InGa$_2$N$_2$As [Imm2, #44], (100)-oriented surface, 6.9 Å thick film; r²SCAN; average nearest-neighbor distance: 2.032 angstrom; geometric slab thickness excluding atomic radii: 5.962 angstrom; smallest interatomic separation: 1.907 angstrom
YNiAl$_3$ [Pnma, #62], (010)-oriented surface, 6.0 Å thick film; r²SCAN; average nearest-neighbor distance: 2.505 angstrom; geometric slab thickness excluding atomic radii: 4.155 angstrom; smallest interatomic separation: 2.341 angstrom